First-principles data

formula & symmetry & functional & mean density of states in a window of roughly ±0.4 eV centred on E_F [states/eV per atom] \\
\hline
orthorhombic TaCuZn2 & #65 & r2SCAN+rVV10 & 0.353 \\